| formula | system | method | remark | harm. freq. [cm-1] | harmonic vibrational frequency upon H-to-D isotopic substitution [cm-1] |
|---|---|---|---|---|---|
| α-cristobalite SiO2(101) surface with 4.9 single silanol groups per nm² | band of the bend of OH bonded to Si (the lower in wavenumber of 2 such; one mode per cell) at the reacting site after the step O-H* + SiMe2(NMe2)2 → O-SiMe2(NMe2)* + HNMe2, 1.6 nm² cell | r2SCAN+rVV10 | such values missed their lab check in r2SCAN+rVV10; the product may have lower forms | 1045 | 795 |